| compound | symmetry | system | theory | remark | result |
|---|---|---|---|---|---|
| TaW2 | Fd-3m | - | PET-OMat-S (machine-learned potential) | - | volume 17.6 Å³/atom |
| TaWZr2C4 | R-3m | at the lattice parameters of VWZr2C4 | DFT-r2SCAN | - | DOS within ~0.2 eV of EF 0.278 states/eV per atom |
| TiTaNbCo | F-43m | - | DFT (LDA) | - | DOS within ~0.2 eV of EF 0.889 states/eV per atom |
| Mn2Pt10AsP | I4/mmm | FM | HISS | - | net spin moment 0.72 μ_B/atom |
| Ca2PtNi3P4 | P-4m2 | - | DFT-r2SCAN | - | calculated energy gap 0.00 eV |
| Ti6C5O | C2/m | - | SevenNet-0 (machine-learned potential) | - | softest optical mode frequency at q = 0 (negative if unstable) 154.9 cm^-1 |
| Ir3Fe | P63/mmc | - | optPBE-vdW | not the ground state | net spin moment 0.63 μ_B/atom |
| Ba2Zn2Ge | C2/c | - | DFT-PBEsol | - | K0 32 GPa |